DFT-PBEsol predicts that cubic SiSn (space group Fm-3m) has a density of states within about 0.2 eV of the Fermi level of 0.524 states/eV per atom, a mean Fermi velocity of 13.04 10⁵ m/s and an energy relative to the Cm structure of 125.7 meV/atom.
DFT-r2SCAN gives orthorhombic manganese platinum telluride (MnPtTe2) (space group Pmma) (+2% [100] uniaxial strain, lateral dimensions fixed) (remark: doubtful: it relaxed to a cell whose proportions differ from the given one's by over 8%) a density of states within about 0.2 eV of the Fermi level of 0.541 states/eV per atom, a spin polarisation near the Fermi level of -4.36 %, a largest spin moment on one atom of 4.298 μB, an energy relative to the unstrained cell of 1.579 meV/atom and a uniaxial stress, positive in tension of 1.168 GPa.
DFT (LDA) predicts that orthorhombic SbGaPAs (space group Pmm2) has a density of states within about 0.2 eV of the Fermi level of 0.467 states/eV per atom and a mean Fermi velocity of 5.497 10⁵ m/s.
PBE+SOC predicts that Co4HfNbSi4 (space group Cmmm) (+2.4% biaxial strain in the (010) plane) has a density of states within about 0.2 eV of the Fermi level of 0.637 states/eV per atom.
rSCAN predicts that BaSrRu2O6 (space group Amm2) (+1% biaxial strain in the (010) plane, other dimensions held) has a density of states within about 0.2 eV of the Fermi level of 0.562 states/eV per atom.
DFT (LDA) gives Sn2NF4Cl (space group Pmmm) a density of states within about 0.2 eV of the Fermi level of 0.649 states/eV per atom, a shear modulus (Hill average) of 30.61 GPa and a Young's modulus (Hill average) of 80.50 GPa.
DFT-PBEsol predicts that orthorhombic RbTiSSe (space group Pmm2) (fixed KTiSSe cell) has a density of states within about 0.2 eV of the Fermi level of 0.673 states/eV per atom, a mean Fermi velocity of 1.422 10⁵ m/s, a spin polarisation near the Fermi level of 75.69 % and a largest spin moment on one atom of 0.812 μB.
DFT-PBEsol predicts that orthorhombic zirconium titanium vanadium silicide (ZrTiVSi3) (space group Amm2) (sheared by +0.75% between the [001] and [010] axes) has a density of states within about 0.2 eV of the Fermi level of 0.473 states/eV per atom, an energy relative to the unstrained cell of 0.307 meV/atom and a shear stress of 0.867 GPa.
RPBE gives Heusler MnRu2Si ((001) plane strained biaxially by -1.5%) a density of states within about 0.2 eV of the Fermi level of 0.554 states/eV per atom, a mean Fermi velocity of 3.023 10⁵ m/s, a spin polarisation near the Fermi level of 95.52 % and a largest spin moment on one atom of 2.791 μB.
PBE+D2 predicts that FePd (space group P-6m2) has a density of states within about 0.2 eV of the Fermi level of 0.929 states/eV per atom, a mean Fermi velocity of 3.353 10⁵ m/s, a spin polarisation near the Fermi level of -71.12 % and a largest spin moment on one atom of 2.906 μB. Experimentally, FePd (CuAuI type, P4/mmm) has an ordered moment of 2.85 μB (for Fe).
DFT-PBEsol gives orthorhombic palladium nickel germanide (Pd5NiGe3) (space group Amm2) a density of states within about 0.2 eV of the Fermi level of 0.231 states/eV per atom.
DFT (LDA) predicts that InB3N4 (space group P-6m2) has a density of states within about 0.2 eV of the Fermi level of 0.080 states/eV per atom.
DFT-PBE gives orthorhombic tungsten molybdenum nitride (WMoN2) (space group Pmma) ((010) plane strained biaxially by +1.2%) a density of states within about 0.2 eV of the Fermi level of 0.465 states/eV per atom, an energy relative to the unstrained cell of 6.665 meV/atom and a mean in-plane stress, positive in tension of 8.560 GPa.
DFT-PBE gives monoclinic MoRuSe2Te2 (space group P2/m) (at a pressure of 4 GPa) a density of states within about 0.2 eV of the Fermi level of 0.416 states/eV per atom.
LAK predicts that tetragonal LaTiO2Se (space group P4/mmm) has a density of states within about 0.2 eV of the Fermi level of 0.384 states/eV per atom.
DFT-PBEsol predicts that trigonal Co2NCl (space group P3m1) (remark: doubtful) has a density of states within about 0.2 eV of the Fermi level of 1.043 states/eV per atom, a mean Fermi velocity of 1.309 10⁵ m/s, a spin polarisation near the Fermi level of -37.84 % and a largest spin moment on one atom of 1.624 μB.
optB88-vdW predicts that monoclinic tantalum platinum sulfide (TaPtS4) (space group P2/m) (at a pressure of 0.5 GPa) has a density of states within about 0.2 eV of the Fermi level of 0.570 states/eV per atom.
optB88-vdW gives monoclinic Pt4SiGe3 (space group Pm) ((001) plane strained biaxially by +1%) a density of states within about 0.2 eV of the Fermi level of 0.272 states/eV per atom, an energy relative to the unstrained cell of 1.996 meV/atom and a mean in-plane stress, positive in tension of 1.803 GPa.
DFT (LDA) predicts that VWO5 (space group I4mm) (at 6 GPa) has a density of states within about 0.2 eV of the Fermi level of 0.278 states/eV per atom.
DFT-PBEsol predicts that tetragonal RbSn2PCl6 (space group P4/mmm) ((100) plane strained biaxially by -2.4%) has a density of states within about 0.2 eV of the Fermi level of 1.377 states/eV per atom, an energy relative to the unstrained cell of 8.375 meV/atom and a mean in-plane stress, positive in tension of -1.957 GPa.
SCAN gives Nb3W3PtAl (space group R3) a density of states within about 0.2 eV of the Fermi level of 1.115 states/eV per atom.
DFT-PBE predicts that hexagonal hafnium diboride (space group P6/mmm) (at a pressure of 16 GPa) has a density of states within about 0.2 eV of the Fermi level of 0.089 states/eV per atom.
DFT (LDA) predicts that CaCu5-type LaCu5 (space group P6/mmm) has a density of states within about 0.2 eV of the Fermi level of 0.671 states/eV per atom.
rev-vdW-DF2 gives monoclinic SbB3N4 (space group Pm) a density of states within about 0.2 eV of the Fermi level of 0.184 states/eV per atom.